An O atom (neighbours Ga at 1.90 Å (which has 3 O), In at 2.10 Å (6 O), In at 2.17 Å (6 O); 2.13 Å from the defect) at an O vacancy (charge 0; the missing O was bonded to 1 In and 2 Ga; nearest metals Ga at 1.5 Å, Ga at 1.7 Å, In at 2.3 Å, In at 3.5 Å and In at 3.6 Å) in a-In-Ga-O (cation ratio In:Ga = 1:1) (broadened by 1 eV, energy scale aligned to the experimental peak of ZnO) was studied in r²SCAN with half a core hole (remark: not checked against measurements; a learned potential made the glass), where its oxygen K-edge photoabsorption cross section at peak 1 of 4 equals 0.88 Mb, its σ_peak (O K-edge, 2nd of 4 peaks) equals 0.81 Mb, its O K-edge XAS peak height (absolute cross section, 3rd of 4 peaks) equals 0.98 Mb and its σ_abs at the 4th of 4 O K-edge maxima equals 0.39 Mb.